Calculations on MgI2(0001) (P-3m1) with an Y2MoO6(010) (C2/c) overlayer with r2SCAN+rVV10 with HSE06 band edges yield a band offset VBM(film) − VBM(substrate) of -0.96 eV and a band offset CBM(film) − CBM(substrate) of -1.76 eV.

With r2SCAN+rVV10, we obtain for C(0001) (P63/mmc) covered by Nb3B2(110) (P4/mbm) an ideal work of separation (W_sep) of 1.53 J/m2, a minimum interfacial distance of 2.30 Å and a Φ(film) − Φ(substrate) of 0.47 eV.

Calculations on the NbSb2(10-1) (C2/m)/HfSe2(0001) (P-3m1) contact with r2SCAN+rVV10 with HSE06 band edges (remark: this method failed a lab check: a barrier's change between two metals on one substrate) yield a Schottky barrier Φ_n of 0.25 eV and a Schottky barrier Φ_p of 0.75 eV.

Calculations on NdOBr(001) (P4/nmm) with a Se(10-10) (P3121) overlayer with r2SCAN+rVV10 with HSE06 band edges (remark: 4f levels left out) yield a band offset VBM(film) − VBM(substrate) of 2.54 eV and a band offset CBM(film) − CBM(substrate) of -1.38 eV.

With r²SCAN, we obtain for a film of CoGa on GaAs(100) an interfacial energy per unit area (γ_int) of 1.07 J/m2.

With r2SCAN+rVV10 with HSE06 band edges, we obtain for FeAs2(010) (Pnnm) with a MgTe2O5(110) (Pbcn) overlayer a band offset VBM(film) − VBM(substrate) of -0.43 eV and a band offset CBM(film) − CBM(substrate) of 1.51 eV.

With r2SCAN+rVV10, we obtain for MgGa2O4(001) with a Co(0001) overlayer an equilibrium interfacial distance d_0 of 2.24 Å.

Calculations on I4/mcm CuAl2(101) on P2/c MgWO4(010) with r2SCAN+rVV10 with HSE06 band edges (remark: this method failed a lab check: a barrier's change between two metals on one substrate) yield a Schottky barrier Φ_n of 0.33 eV and a Schottky barrier Φ_p of 4.48 eV.